DFT results

AlGaGeO5 in C2/c
functional: HSE06
E_f: -2.2 eV/atom

YRb3Cl6 in R-3, temperature: 300
functional: Boltzmann equation in PET-MAD, on a structure that the potential relaxed and DFT didn't
proportion of lattice thermal conductivity due to interband phonon tunnelling at 300 K (Boltzmann transport, machine-learned interatomic potential): 36 %
fraction of the scattering of heat-carrying phonons arising from four-phonon (4ph) processes at 300 K in a Boltzmann transport calculation with a machine learning interatomic potential (MLIP): 16 %
Λ50 at 300 K (phonon BTE, MLIP): 13.5 nm

YPS in Pnma
functional: r²SCAN
lattice contribution to the thermal conductivity at 300 K, maximized over direction (Boltzmann equation, r2SCAN functional): 8.59 W/m·K
phonon MFP at 50% of cumulative κL at 300 K from the Boltzmann transport equation with r2SCAN: 24.8 nm
average lattice thermal conductivity κL at 300 K without isotope scattering (Boltzmann transport equation, r2SCAN): 6.41 W/m·K
proportion of heat-carrying phonon scattering due to four-phonon interactions in an r2SCAN BTE calculation at 300 K: 5 %

CsBr2Cl in Pmma
functional: r2SCAN+rVV10
average volume per atom: 43 A^3/atom

HgTeO4 in P2/c
functional: HSE06
calculated Eg: 2.3 eV

ScZnGa in P63mc
functional: r2SCAN+rVV10
E_f: -0.6 eV/atom

Sc3P in Pnma
functional: r²SCAN
spin polarization P of the electric current (P < 0 for minority spin): 0.0 %
smallest principal plasma frequency: 0.97 eV
highest Drude plasma frequency along any direction: 1.33 eV
resistivity–mean free path product: 60.4 10⁻¹⁶ Ω m²
resistivity times electron mean free path along the axis where the product is smallest: 43.6 10⁻¹⁶ Ω m²
resistivity scaling figure of merit ρ0 × λ (worst axis): 79.6 10⁻¹⁶ Ω m²

RaBe3O4 in P-62c
functional: HSE06
calculated minimum direct band gap: 5.59 eV

Mo5NbK2S6 in Pm
functional: r2SCAN+rVV10
E_f: -0.9 eV/atom

PbIn2 in P6/mmm
functional: r²SCAN
total magnetic moment per atom: 0.0 μB/atom

CaSb2 in P2_1/m
functional: r2SCAN+rVV10
hyperbolic bandwidth: 0.00 eV
C*ab: 3
lightness L*: 80
a* (redness/greenness): 1
b* color value (+ yellow, − blue): 2
lowest plasma energy ħω_p over all polarisations: 1.32 eV

VKO2F2 in P2_1/m
functional: the Bethe-Salpeter equation (on r2SCAN's bands, from G0W0's gap)
calculated optical gap (first bright exciton, based on the G₀W₀ band gap): 2.49 eV